formula; case; method; remark; net Ni growth per cycle (200 °C) [atoms/nm²]; net Ni growth per cycle (300 °C) [atoms/nm²]; net Ni growth per cycle (400 °C) [atoms/nm²]
thermal ALD of Ni on Ni(111) from NiCp(NO), then chd; doses: 10 Pa for 2 s then 100 Pa for 10 s, with 5 s purges, chd: 1,3-cyclohexadiene; a mean-field microkinetic model on r2SCAN+rVV10//rev-vdW-DF2 (worse than guessing on published processes); "this model missed its lab check; the model has no sink for the precursor's carbon, so any that stays limits growth; self-limited growth, with solid C favoured"; 0.68; 1.4; 1.9